First-principles data

compound & symmetry & theory & average distance d_avg from Tl to the 12 nearest atoms [Å] \\
\hline
CsTlTaSI5 & Imm2, orthorhombic & HSE06 & 4.154 \\